DFT results

KRbAl2S4 in Pm
functional: HSE06
remark: doubtful: the cell and its end members may not have kept one structure
excess enthalpy over a mechanical mixture of Ama2 RbAlS₂ and Ama2 KAlS₂: 0.592 meV atom⁻¹